Mo [Im-3m], Si_Mo–F_Mo pair (with F off-center), 108-site supercell, 3.28 Å apart, on lattice sites 3.15 Å apart, sharing 2 host neighbours, F beside 5 Mo by r²SCAN (remark: this method missed its lab check on indium's pairs in Cu and Ag; may include binding to the vacancy beside F) => binding energy (positive if they attract) 0.141 eV
Ru [P63/mmc], Mg_Ru + C_i defect complex, 96-site supercell by r²SCAN (remark: not checked against measurements; the interaction reaches far, so further shells and periodic images may matter) => binding energy (of the most stable configuration found, positive if they attract) 0.378 eV